## RuCl(CO)3 + SiCl4 abstraction channel of the gas-phase RuCl2(CO)3 + SiCl3 reaction
ωB97X-D3(BJ) results
Ru-Cl distance (reacting bond in the first reactant): 2.31 Å
Ru-Cl Mayer bond order (reacting bond in the first reactant): 0.95
Hirshfeld charge on the Ru in the first reactant: 0.39 e

## product complex of the vapor-phase ligand redistribution RuHCl3 + AlH3 → RuH2Cl2 + AlH2Cl, singlet state
ωB97X-D3(BJ) results
Ru-Cl distance (bond that the reaction breaks): 3.71 Å
Ru-Cl Mayer bond order (bond that the reaction breaks): 0.03
Al-H distance (bond that the reaction breaks): 2.68 Å
Al-H Mayer bond order (bond that the reaction breaks): 0.00
Ru-H distance (bond that the reaction forms): 1.54 Å
Ru-H Mayer bond order (bond that the reaction forms): 0.96